Simulation summary

parkerite-type Bi$_2$Ni$_3$Se$_2$, crystal structure from r²SCAN, lattice constants ordered c < b < a by LAK + Boltzmann transport with a constant mean free path (remark: the same calculation in r2SCAN missed its lab check) => apparent carrier density from the size of the mean Hall coefficient at 295 K 3.00 ×10²² cm⁻³, Hall mobility at 295 K per nm of mean free path 0.914 cm²/(V s)